DFT results

PBEsol gives a neutral As vacancy (next to 2 Al and 2 In) in In3AlAs4 (Amm2) (32-atom cell) (remark: doubtful) a total spin magnetic moment of the cell of 0.083 μB and a maximum spin magnetic moment on a single atom of 0.009 μB.
r2SCAN predicts that the point defect Co_{Fe} (4-fold site) in H3Fe2O3Cl (R-3m) (1 in 8) has a total spin magnetic moment of the cell of 31 μB and a maximum spin magnetic moment on a single atom of 3.645 μB.
r²SCAN+rVV10 predicts that the point defect Te_{I} in BaH4O2I2 (C2/c) (1 in 8) has a total spin magnetic moment of the cell of 1 μB and a maximum spin magnetic moment on a single atom of 0.437 μB.
PBEsol gives the point defect Sr_{K} (6-fold site) in K3NO3 (I4cm) (16.7% Sr) a total spin magnetic moment of the cell of 1 μB and a maximum spin magnetic moment on a single atom of 0.173 μB.
r2SCAN gives the point defect Hf_{Mo} in wolframite-type nickel molybdate (1 in 4) (remark: not the ground state) a total spin magnetic moment of the cell of 6 μB and a maximum spin magnetic moment on a single atom of 1.417 μB.
rVV10 gives the point defect In_{Sn} (site 2 of 2) in TiSn4S10 (P-3m1) (1 in 16) (remark: doubtful) a total spin magnetic moment of the cell of 0.953 μB.
PBEsol predicts that the point defect N_{O} (site 1 of 4) in Na2ZnGeO4 (Pc) (1 in 16) has a total spin magnetic moment of the cell of 1 μB and a maximum spin magnetic moment on a single atom of 0.600 μB.
PBEsol predicts that the point defect Br_{S} (site 1 of 3) in silver thioarsenate (Pmn21) (1 in 16) (remark: doubtful) has a total spin magnetic moment of the cell of 0.480 μB and a maximum spin magnetic moment on a single atom of 0.064 μB.
SOGGA predicts that Pt substituting for Cu in BeCu2I4 (I-42m) (1 in 10) has a total spin magnetic moment of the cell of 0.998 μB and a maximum spin magnetic moment on a single atom of 0.442 μB.
HISS gives the point defect Cd_{Ni} in InNiO3 (R3c) (1 in 8) (remark: doubtful) a total spin magnetic moment of the cell of 6 μB.
rVV10 predicts that the point defect Ga_{Sn} in thallium tin trichloride (P-1) (1 in 6) has a total spin magnetic moment of the cell of 1 μB and a maximum spin magnetic moment on a single atom of 0.286 μB.
r2SCAN gives the point defect N_{O} in CmO2 (Fm-3m) (1 in 16) a total spin magnetic moment of the cell of 47 μB and a maximum spin magnetic moment on a single atom of 5.973 μB.